DFT results

## SiClF3 in R3m, (10-10) surface
r²SCAN+rVV10 results
surface energy γ: 0.09 J/m2

## Ta$_{2}$VRh in Fm-3m, no. 225, (111) slab
DFT-r2SCAN results
surface energy γ: 3.04 J/m2